| formula | symmetry | case | functional | remark | result |
|---|---|---|---|---|---|
| Ba2ZrNbO6 | R-3, no. 148 | - | r2SCAN | - | r2SCAN high-frequency relative permittivity 5.25 |
| Y12Co35AgB24 | Cmmm, no. 65 | - | r2SCAN | - | ρ 7.42 g/cc; cohesive energy 5.46 eV atom⁻¹; electronic DOS g(E_F) 0.262 per eV per atom |
| Cs11Sb3O13 | P1, no. 1 | oxygen interstitial | r2SCAN | - | binding energy (BE) of one additional O atom 1.22 eV; relaxation volume Ω_rel of an interstitial oxygen atom -8.2 Å3; change in total magnetization of the cell upon insertion of one O atom 0.00 Bohr magnetons |
| Tl8TiO6 | R-3, no. 148 | - | r2SCAN | - | r2SCAN high-frequency relative permittivity 8.52 |
| Ba5SrMg2Si4O16 | P2/c | - | PBE0 | - | calculated energy band gap 7.28 eV |
| Li3GdN2 | Ia-3, no. 206 | - | r2SCAN | - | ρ 4.72 g/cc; energy relative to the most stable decomposition products 0 meV/atom; cohesive energy 3.95 eV atom⁻¹ |
| Co2Ir (0001) | P-3m1, no. 164 | - | r2SCAN | - | H adsorption energy (r2SCAN) -0.28 eV; S adsorption energy (r2SCAN) -1.39 eV; E_ads(H) − E_ads(S) (r2SCAN) 1.11 eV |
| Mg16GeTe18 | P3, no. 143 | - | r2SCAN+rVV10 | - | magnetization M 0.00 μ_B/atom |
| Li3BiMg2O6 (10-1) | C2/m, no. 12 | - | r2SCAN+rVV10 | - | γ_surf 1.10 J/m² |
| Ir3Ga | P63/mmc | (10-10) surface, slab: large | the study of adsorption in BEEF-vdW (on RPBE's structures) | - | standard deviation of the oxygen adsorption energy over the BEEF-vdW ensemble 0.20 eV; BEEF-vdW ensemble spread in ΔE_ads(CO) 0.28 eV; BEEF-vdW error estimate for the adsorption energy of O relative to that of CO 0.39 eV |
| SrPd | Fm-3m | - | r2SCAN+rVV10 | - | V/N 28.6 Å³/atom |
| inverse spinel Zn2SnO4 | P4_122, no. 91 | - | HSE06 | - | calculated direct band gap 3.30 eV; calculated band gap with SOC 3.30 eV |
| Ti2Ge3As (010) | Cmcm, no. 63 | - | r2SCAN | - | γ_surf 0.91 J/m² |
| LiMnP3O9 | P2_12_12_1, no. 19 | - | r2SCAN | - | compression modulus 79 GPa |
| CuNiVO4 (010) | Cmcm, no. 63 | on: cation | r2SCAN+U | - | CO adsorption energy (ΔE_ads) at a cationic metal or metalloid center -0.90 eV; H2O adsorption energy (ΔE_ads) at a cationic metal or metalloid center -0.98 eV; cation-site adsorption energy of CO relative to that of H2O 0.08 eV |
| Ni3Cu2 | C2/m | - | PBEsol | the magnetic order is undecided | magnetization M 0.00 μ_B/atom |